Computed values

## Y3AlO6 (Cmc2_1, orthorhombic)
DFT-r2SCAN results
calculated E_g: 5.11 eV

## Ca2AgO3 (C2/c, monoclinic)
DFT-r2SCAN results
calculated E_g: 0.35 eV

## V2CCl2 (P-3m1, trigonal)
DFT-r2SCAN results
calculated E_g: 0.00 eV

## NiCuSi (P6_3/mmc, hexagonal)
DFT-r2SCAN results
calculated E_g: 0.00 eV

## Cu2Be13Te14 (P222_1, orthorhombic)
r2SCAN+rVV10 results
calculated E_g: 0.17 eV

## HfTaPS (Imm2, orthorhombic)
DFT-r2SCAN results
calculated E_g: 0.00 eV

## GaAlSi2Se2 (P-3m1, trigonal)
DFT-HSE06 results
calculated E_g: 1.50 eV

## LiNbO3-type zinc metastannate (R3c, rhombohedral)
an optimally tuned hybrid with spin-orbit coupling results
calculated E_g: 3.70 eV
lab value: band gap = 3.4 eV

## mercuric telluride (Pnma, orthorhombic)
DFT-HSE06 results
calculated E_g: 0.87 eV
lab value: HgTe (phase not stated): band gap = 0.0 eV (zero-gap material)

## Sn2SbO6 (P4_2/mnm, tetragonal)
r2SCAN+rVV10 results
calculated E_g: 0.00 eV

## KMgHF2 (P4/mmm, tetragonal)
DFT-HSE06 results
calculated E_g: 7.28 eV

## β-rhenium dioxide
DFT (LDA) results
calculated E_g: 0.00 eV

## NaLi3Be2F8 (Pmma, orthorhombic)
DFT-HSE06 results
calculated E_g: 10.06 eV

## ScZrN2 (P4_2/mmc, tetragonal)
DFT-r2SCAN results
calculated E_g: 0.00 eV

## RuSe (P63/mmc)
DFT-HSE06 results
calculated E_g: 0.00 eV

## hafnium monocarbide (P6_3/mmc, hexagonal)
r2SCAN+rVV10 results
calculated E_g: 0.00 eV